orthorhombic WPt$_2$ (space group Immm, No. 71) was studied in PBEsol + Boltzmann transport (remark: the same calculation in r2SCAN missed its lab check), where its ρ$_{ph}$ along the a axis at 673 K equals 17.7 μΩ·cm, its phonon-limited electrical resistivity along b at 673 K equals 39.5 μΩ·cm, its phonon-limited electrical resistivity along c at 673 K equals 70.8 μΩ·cm and its directionally averaged electron-phonon resistivity at 673 K equals 31.3 μΩ·cm.
orthorhombic CaNiIn$_4$ (space group Cmcm, No. 63) was studied in r2SCAN + Boltzmann transport (remark: this method missed its lab check), where its ρ$_{ph}$ along the a axis at 673 K equals 22.4 μΩ·cm, its phonon-limited electrical resistivity along b at 673 K equals 48.9 μΩ·cm, its phonon-limited electrical resistivity along c at 673 K equals 35.7 μΩ·cm and its directionally averaged electron-phonon resistivity at 673 K equals 32.3 μΩ·cm.
orthorhombic YCoSi$_2$ (space group Cmcm, No. 63) was studied in r2SCAN with spin–orbit coupling + Boltzmann transport (remark: the same calculation in r2SCAN missed its lab check), where its ρ$_{ph}$ along the a axis at 673 K equals 51.5 μΩ·cm, its phonon-limited electrical resistivity along b at 673 K equals 182 μΩ·cm, its phonon-limited electrical resistivity along c at 673 K equals 39.9 μΩ·cm and its directionally averaged electron-phonon resistivity at 673 K equals 60.0 μΩ·cm.
Within r2SCAN with spin–orbit coupling + Boltzmann transport, CoPtO$_2$ delafossite (remark: the same calculation in r2SCAN missed its lab check) is found to have a ρ$_{ph}$ along the a axis at 673 K of 5.38 μΩ·cm, a phonon-limited electrical resistivity along c at 673 K of 9510 μΩ·cm and a directionally averaged electron-phonon resistivity at 673 K of 8.07 μΩ·cm.